{"compound": "wurtzite gallium(III) nitride", "system": "Mn_Ga–V_Ga pair, charge +2, spin 5/2, about Cs symmetry, nucleus: Ga with 4 N at 1.93 to 1.95 Å, 6.11 Å from the atom with the most spin, mean of 2 alike", "method": "r2SCAN on HSE06 geometries", "remark": "a state with opposed spins is lower; the ground state is unsure", "CQ(⁶⁹Ga) [MHz]": 11.6, "net spin within the atom's Voronoi cell [electrons]": -0.006}
{"compound": "a-GaZnO (Ga:Zn = 5:1)", "system": "O atom (bonded to 3 Ga and 1 Zn; 2.55 Å from the defect) at an O vacancy with one H 2.9 Å away (charge -1; as H on metal; the missing O was bonded to 3 Ga; the metals nearest to the vacant site are Ga at 1.5 Å, Ga at 1.6 Å, Ga at 2.1 Å, Ga at 3.1 Å and Ga at 3.5 Å)", "method": "HSE06 on r2SCAN geometries", "remark": "such values missed their lab check; a learned potential made the glass; metals trap two of the electrons", "oxygen-17 quadrupolar coupling C_Q [MHz]": 2.35}